Formula; System; Functional; Remark; Quadrupole coupling C_Q of ¹⁷O [MHz]
a-InGaZnO4 (low density, 5.53 g/cc); "O atom (bonded to 2 Ga and 1 Zn; 2.57 Å from the defect) at interstitial H (charge -1; as H on metal; nearest metals Zn at 1.6 Å, Ga at 2.0 Å, Zn at 3.0 Å, Zn at 3.1 Å and In at 3.2 Å)"; LAK on r2SCAN geometries; "such values missed their lab check; a learned potential made the glass; usually not the lowest form at this charge"; 5.23